crystal & space group & system & theory & remark & result \\
\hline
gaseous FeCpEt(CO)2 & - & name: dicarbonyl(cyclopentadienyl)(ethyl)iron & r²SCAN-D4//ωB97X-D3(BJ) & not checked against measurements; the double hybrid and the other functionals disagree & adiabatic electron affinity 0.45 eV \\
gas-phase protolysis Pt(MeCp)(CH3)3 + CH$_3$CH$_2$OH → Pt(CH$_3$CH$_2$O)(CH$_3$)$_3$ + MeCpH & - & MeCpH: 1-methylcyclopentadiene & ωB97X-D3(BJ) & - & Pt-O distance (new bond in the first product) 1.96 Å; Pt-O Mayer bond order (new bond in the first product) 0.69; Hirshfeld charge on the Pt in the first product 0.53 e; H-C distance (new bond in the second product) 1.11 Å; H-C Mayer bond order (new bond in the second product) 0.92 \\
atomic Br adsorbed on Al-terminated Al3Ta(110) precovered with 9.3 C per nm² & - & 1.4 nm² cell & optB88-vdW//rev-vdW-DF2 & the same calculation in rev-vdW-DF2 missed its lab check on clean surfaces; the surface itself rearranges; the layer has a lower arrangement that the search missed; the search may have missed a lower arrangement of the layer; may include a further rebuilding of the surface & adsorption energy (negative if bound) -4.22 eV \\
2H-AlN & - & substitutional W on the Al site, charge +1, spin 1, about C3v symmetry, nucleus: N with 4 Al at 1.86 to 1.90 Å, 4.23 Å from the atom with the most spin, mean of 6 alike & HSE & - & isotropic ¹⁴N hyperfine coupling a 0.51 MHz; axial ¹⁴N hyperfine coupling b (A∥ = a + 2b) 0.11 MHz; quadrupole coupling eQVzz/h of ¹⁴N -0.09 MHz; net spin on the atom (in its Voronoi cell) 0.002 electrons; net p spin on the atom (in its PAW sphere) 0.001 electrons \\
interstitial H near the interface of Si3N4 on GaN(1-100) & - & 3.4 Å into the amorphous Si3N4 from interface 2, bonded to 1 N at charge +1, bonded to 1 Si at charge -1 & TASK & one site in one model; shallow levels aren't counted & stable charge across the gap of GaN 1 e \\
Ga-vacancy defect near the interface of a pseudomorphically strained Al$_{0.25}$Ga$_{0.75}$N epilayer on GaN(0001) & - & 3.6 Å deep in GaN from interface 1, the Ga-polar (0001) face of GaN in contact with Al$_{0.25}$Ga$_{0.75}$N, 4-fold N coordinated & r²SCAN & one site in one model; a metastable level in HSE06; a broken-symmetry spin state; the same calculation in HSE06 missed its lab check & transition level above valence band of GaN (+1/0) 0.06 eV \\
BN & No. 216 & pair made of substitutional Mg on the B site and a N vacancy, charge 0, atom: B with 3 N at 1.50 to 1.53 Å, 1.7 Å from the defect & HSE06 ΔSCF on r²SCAN geometries & such values missed their lab check, which had only other elements & core-level B 1s binding-energy shift (relative to the perfect crystal) -0.35 eV \\
layered Al-doped Pca2₁ ZrO$_2$, Al on 6.25% of cation sites filling adjacent cation planes ⊥ b in turn, with compensating vacancies on 1.56% of O sites & - & Zr$_{30}$Al$_2$O$_{63}$ cell at zero stress, coherent polarization reversal via the tetragonal structure & HSE06 on r²SCAN+rVV10 geometries & - & computed band gap (at the transition state) 5.4 eV \\
Fe & Im-3m & in shear on (110) along [001], other stresses relaxed & GGA-PBEsol & - & volume change (at 21% shear strain) 3.5 % \\
conversion of adsorbed CH$_2$CH(CH$_2$)O and adsorbed oxygen into adsorbed CH$_2$CH(CH)O and adsorbed OH on Ir(100) & - & - & optB88-vdW//rev-vdW-DF2 & not checked against measurements & reaction energy (each species adsorbed separately) -0.03 eV \\
otherwise clean (10-10)-oriented GaN surface & - & reaction In(CH3)2* + H* → InCH3* + CH4(g) (elimination from an adsorbed fragment; the group's CH3 leaves with the other site's H) at two bonded surface atoms (Ga-H and N-In(CH3)2), 1.32 nm² supercell & transition-state theory on r²SCAN+rVV10 & not checked against measurements; the surface rearranged as it relaxed & log10 of the rate constant of crossing the barrier in s⁻¹ (700 °C) 1.1; log10 of the rate constant of crossing the barrier in s⁻¹ (900 °C) 3.2; log10 of the rate constant of crossing the barrier in s⁻¹ (1100 °C) 4.8 \\
cubic ZnSe & - & Se vacancy, charge 0, atom: Zn with 3 Se at 2.52 to 2.60 Å and 2 Zn at 2.92 to 2.93 Å, 1.9 Å from the defect & PBEsol ΔSCF on r²SCAN geometries & such values missed their lab check, which had only other elements & core-level Zn 2p binding-energy shift (relative to the perfect crystal) -0.02 eV \\
IrAl & No. 221 & Nb diffusing by the vacancy mechanism, Ir-site substitutional–vacancy pair, vacancy also on the Ir site & r²SCAN & not checked against measurements; the ideal crystal is unstable in this method; an upper bound; activation energies built on it missed their lab check & migration barrier (in all three dimensions) 5.12 eV; top of the highest hop in which the guest moves (above the lowest guest-vacancy pair) 3.38 eV \\
gas-phase oxidative addition of CH$_3$CH$_2$I to NiCl$_2$ to form Ni(C$_2$H$_5$)Cl$_2$I & - & - & transition-state theory with Eckart tunneling on PW6B95-D3(BJ)//ωB97X-D3(BJ) & the same calculation in ωB97M-V missed its lab check on rates; may be far slower at low pressure; backside and radical paths weren't searched & log10 of the rate constant in cm³ molecule⁻¹ s⁻¹ (100 °C, high-pressure limit) -26.5; log10 of the rate constant in cm³ molecule⁻¹ s⁻¹ (200 °C, high-pressure limit) -23.7; log10 of the rate constant in cm³ molecule⁻¹ s⁻¹ (300 °C, high-pressure limit) -21.9; log10 of the rate constant in cm³ molecule⁻¹ s⁻¹ (400 °C, high-pressure limit) -20.6 \\
Ni(111)/w-Al$_{0.67}$Sc$_{0.33}$N(0001)/Ni(111) capacitor in short circuit & - & 8 cation planes thick, ordered alloy with zigzag chains of the rarer cation, fcc Ni strained to fit the film, abrupt single-domain model, at the interface the polarization points away from & r²SCAN+rVV10 & not checked against measurements & areal density of contacts from the film's N to the electrode's Ni 18.1 per nm²; shortest length of contacts from the film's N to the electrode's Ni 1.91 Å; mean length of contacts from the film's N to the electrode's Ni 2.10 Å; areal density of contacts from the film's Al to the electrode's Ni 13.3 per nm²; shortest length of contacts from the film's Al to the electrode's Ni 2.55 Å; mean length of contacts from the film's Al to the electrode's Ni 2.72 Å \\
(101) surface of α-cristobalite SiO$_2$ with 4.9 Q³ silanols/nm² & - & band of the Si-O stretch of OH bonded to Si (mixed with the bend of OH bonded to Si; motion of the slab's own bonds; the lower in wavenumber of 2 such; one mode per cell) at the reacting site after the step O-MoCl4* + N2H4 → O-MoCl3(NHNH2)* + HCl (earlier: MoCl5 binds at O-H and loses Cl as HCl), 1.6 nm² surface cell & rev-vdW-DF2 & the product may have lower forms & mean length of the stretching bonds 1.632 Å \\
In-Zn-O in the amorphous phase (In:Zn at. ratio 1:3) & - & Zn atom (bonded to 4 O; 3.22 Å from the defect) at an O vacancy with one H 2.2 Å away (charge -1; as H on metal; the missing O was bonded to 1 In and 3 Zn; the metals nearest to the vacant site are Zn at 1.6 Å, In at 1.9 Å, Zn at 2.1 Å, Zn at 2.2 Å and Zn at 3.2 Å) & LAK on r²SCAN geometries & such values missed their lab check; a learned potential made the glass; the structure isn't a minimum in HSE06; it may ionize in a larger cell; metals trap two of the electrons, and in HSE06 such forms are almost never as stable as charge +1 & quadrupole coupling C_Q of ⁶⁷Zn 23.9 MHz \\
Ag & No. 225 & cadmium on a silver site at a coherent twin boundary (CTB) on (111) & RPBE on rescaled r²SCAN geometries (VASP) & not checked against measurements & segregation energy (on the site nearest the fault plane, negative if bound) -0.009 eV \\
monoclinic Ga$_2$O$_3$ & - & pair made of substitutional F on the O site and substitutional Mg on the Ga site, charge +1, spin 1/2, on the O site with 3 Ga at a mean 1.91 Å and the Ga site with 6 O at a mean 2.00 Å, about C1 symmetry, nucleus: O with 3 Ga at 1.85 to 1.93 Å, 2.77 Å from the atom with the most spin & PBEsol on HSE06 geometries & - & isotropic ¹⁷O hyperfine coupling a -3.26 MHz; axial ¹⁷O hyperfine coupling b (A∥ = a + 2b) -9.69 MHz; quadrupole coupling eQVzz/h of ¹⁷O 5.84 MHz; net spin on the atom (in its Voronoi cell) 0.060 electrons \\
Mo(110), with half a layer of O in threefold hollows (2×1) & - & Ti atom (bonded to 4 N, and to 2 O of the surface) of intact adsorbed Ti(NMe2)4, coverage 0.89 per nm² & PBEsol ΔSCF on r²SCAN+rVV10 geometries & its lab check passed, but had no case like this; its calibration, in a metal, may not carry over; at best metastable, as a reacted form is lower; less sure for a transition metal in a compound & core-level Ti 2p3/2 binding energy (from the Fermi level, calibrated to one measured line) 455.35 eV \\
In-Ga-O in the amorphous phase (In:Ga at. ratio 1:1) & - & O atom (bonded to 1 In and 2 Ga; 2.94 Å from the defect) at an O vacancy holding two H (charge 0; as two H on metals; the missing O was bonded to 2 In and 1 Ga; nearest metals Ga at 1.7 Å, In at 2.2 Å, In at 2.2 Å, In at 3.6 Å and Ga at 3.7 Å) & LAK on r²SCAN geometries & such values missed their lab check; a learned potential made the glass & quadrupole coupling C_Q of ¹⁷O 4.99 MHz \\
reactant complex of the gas-phase oxidative addition MoHCp(CO)2 + Si2H6 → MoH(SiH3)2Cp(CO)2 & - & spin multiplicity 1 & ωB97X-D3(BJ) & - & H-Si Mayer bond order (additional bond between the two reactants) 0.24; total Hirshfeld charge on the first reactant's atoms 0.15 e \\
In-Ga-O in the amorphous phase (In:Ga at. ratio 1:2) & - & Ga atom (bonded to 4 O; 3.39 Å from the defect) at interstitial H (charge -1; as H on metal; nearest metals Ga at 1.7 Å, In at 1.9 Å, Ga at 3.0 Å, Ga at 3.3 Å and In at 3.3 Å) & r²SCAN & such values missed their lab check; a learned potential made the glass; usually not the lowest form at this charge & quadrupole coupling C_Q of ⁷¹Ga 18.1 MHz; field-gradient asymmetry η 0.38 \\
monoclinic HfO$_2$ & - & interstitial Ti, net charge 0 e & r²SCAN & such values missed their lab check; the ground state's spin is unsure & initial-state O 1s binding-energy shift from the perfect crystal (one atom 3.3 Å from the defect's centre) 0.03 eV \\